formula	system	theory	remark	result
monoclinic P21/c HfO$_{2}$ with uncompensated V_O on 3.12% of the O sites	stress-free, Hf32O62 cell	r2SCAN+rVV10	-	mean Bader net atomic charge on hafnium 2.64 e; mean Bader net atomic charge on oxygen -1.36 e
o-Hf$_{0.5}$Zr$_{0.5}$O$_{2}$ (Pca2₁, polar)	(111) film at -1% biaxial strain, one quasi-random Hf16Zr16O64 cell	r2SCAN+rVV10	-	mean Bader net atomic charge on hafnium 2.73 e; mean Bader net atomic charge on zirconium 2.69 e; mean Bader net atomic charge on oxygen -1.36 e
sub-stoichiometric tetragonal Hf$_{0.75}$Zr$_{0.25}$O$_{2}$ (P42/nmc) with 1.56% uncompensated vacancies on O sites	stress-free, one quasi-random Hf24Zr8O63 cell	r2SCAN+rVV10	-	mean Bader net atomic charge on hafnium 2.74 e; mean Bader net atomic charge on zirconium 2.56 e; mean Bader net atomic charge on oxygen -1.37 e
substoichiometric polar Pca2_1 Hf$_{0.5}$Zr$_{0.5}$O$_{2}$ with uncompensated oxygen vacancies occupying 3.12% of the O sublattice	(111) film at 0% biaxial strain, one quasi-random Hf16Zr16O62 cell	r2SCAN+rVV10	-	mean Bader net atomic charge on hafnium 2.71 e; mean Bader net atomic charge on zirconium 2.55 e; mean Bader net atomic charge on oxygen -1.36 e
o-HfO$_{2}$ (Pca2₁, polar)	clamped to the polar phase's (011) plane at -3% biaxial strain, in its own lowest orientation	r2SCAN+rVV10	-	mean Bader net atomic charge on hafnium 2.72 e; mean Bader net atomic charge on oxygen -1.36 e
glassy Hf$_{41}$Si$_{11}$N$_{48}$	without spin	r2SCAN	a learned potential made the glass	mean Bader charge q(Hf) 2.19 e; mean Bader charge q(N) -1.85 e; mean Bader charge q(Si) -0.09 e
polar orthorhombic (Pca21) HfO2 with uncompensated vacancies on 3.12% of the O sites	(111) film at -2% biaxial strain, Hf32O62 cell	r2SCAN+rVV10	some Bader basins have no nucleus	mean Bader net atomic charge on hafnium 2.65 e; mean Bader net atomic charge on oxygen -1.36 e
polar orthorhombic (Pca21) Hf0.5Zr0.5O2 with Se on 3.12% of the anion sites	stress-free, one quasi-random Hf16Zr16O62Se2 cell	r2SCAN+rVV10	-	mean Bader net atomic charge on hafnium 2.71 e; mean Bader net atomic charge on zirconium 2.66 e; mean Bader net atomic charge on oxygen -1.35 e; mean Bader net atomic charge on selenium -1.03 e
substoichiometric polar Pca2_1 Hf$_{0.5}$Zr$_{0.5}$O$_{2}$ with uncompensated oxygen vacancies occupying 1.56% of the O sublattice	(001) film at -2% biaxial strain, one quasi-random Hf16Zr16O63 cell	r2SCAN+rVV10	-	mean Bader net atomic charge on hafnium 2.72 e; mean Bader net atomic charge on zirconium 2.61 e; mean Bader net atomic charge on oxygen -1.35 e
vacancy-compensated Hf-doped zinc-blende AlN (Hf on 12.5% and vacancies on 4.17% of cation sites)	stress-free, one quasi-random Al40Hf6N48 cell	r2SCAN+rVV10	-	mean Bader net atomic charge on hafnium 2.36 e; mean Bader net atomic charge on aluminum 2.49 e; mean Bader net atomic charge on nitrogen -2.37 e
substoichiometric polar Pca2_1 HfO$_{2}$ with uncompensated oxygen vacancies occupying 1.56% of the O sublattice	clamped to the polar phase's (111) plane at 0% biaxial strain, in its own lowest orientation, Hf32O63 cell	r2SCAN+rVV10	-	mean Bader net atomic charge on hafnium 2.69 e; mean Bader net atomic charge on oxygen -1.37 e
monoclinic (P21/c) HfO2 with N on 3.12% of the anion sites and compensating vacancies on 1.56% of the O sites	stress-free, Hf32O61N2 cell	r2SCAN+rVV10	-	mean Bader net atomic charge on hafnium 2.71 e; mean Bader net atomic charge on nitrogen -1.76 e; mean Bader net atomic charge on oxygen -1.36 e
polar orthorhombic (Pca21) HfO2 with Se on 6.25% of the anion sites	stress-free, Hf32O60Se4 cell	r2SCAN+rVV10	-	mean Bader net atomic charge on hafnium 2.68 e; mean Bader net atomic charge on oxygen -1.36 e; mean Bader net atomic charge on selenium -1.06 e
sub-stoichiometric tetragonal Hf$_{0.75}$Zr$_{0.25}$O$_{2}$ (P42/nmc) with 4.69% uncompensated vacancies on O sites	stress-free, one quasi-random Hf24Zr8O61 cell	r2SCAN+rVV10	-	mean Bader net atomic charge on hafnium 2.71 e; mean Bader net atomic charge on zirconium 2.32 e; mean Bader net atomic charge on oxygen -1.37 e
monoclinic P21/c HfO$_{2}$ with uncompensated V_O on 1.56% of the O sites	stress-free, Hf32O63 cell	r2SCAN+rVV10	-	mean Bader net atomic charge on hafnium 2.68 e; mean Bader net atomic charge on oxygen -1.36 e
monoclinic P21/c Hf$_{0.5}$Zr$_{0.5}$O$_{2}$ with 6.25% anion-site N doping and 3.12% of O sites vacant for charge compensation	stress-free, one quasi-random Hf16Zr16O58N4 cell	r2SCAN+rVV10	-	mean Bader net atomic charge on hafnium 2.70 e; mean Bader net atomic charge on zirconium 2.64 e; mean Bader net atomic charge on oxygen -1.35 e; mean Bader net atomic charge on nitrogen -1.74 e
sub-stoichiometric tetragonal Hf$_{0.5}$Zr$_{0.5}$O$_{2}$ (P42/nmc) with 1.56% uncompensated vacancies on O sites	stress-free, one quasi-random Hf16Zr16O63 cell	r2SCAN+rVV10	-	mean Bader net atomic charge on hafnium 2.74 e; mean Bader net atomic charge on zirconium 2.62 e; mean Bader net atomic charge on oxygen -1.36 e
monoclinic (P21/c) Hf0.5Zr0.5O2 with S on 3.12% of the anion sites	stress-free, one quasi-random Hf16Zr16O62S2 cell	r2SCAN+rVV10	-	mean Bader net atomic charge on hafnium 2.72 e; mean Bader net atomic charge on zirconium 2.66 e; mean Bader net atomic charge on oxygen -1.35 e; mean Bader net atomic charge on sulfur -1.14 e
N-doped tetragonal (P42/nmc) HfO$_{2}$ with N on 3.12% of anion sites and charge-compensating O vacancies on 1.56% of O sites	clamped to the polar phase's (111) plane at +2% biaxial strain, in its own lowest orientation, Hf32O61N2 cell	r2SCAN+rVV10	the tetragonal cell is distorted, and is tetragonal only on average	mean Bader net atomic charge on hafnium 2.72 e; mean Bader net atomic charge on oxygen -1.37 e; mean Bader net atomic charge on nitrogen -1.79 e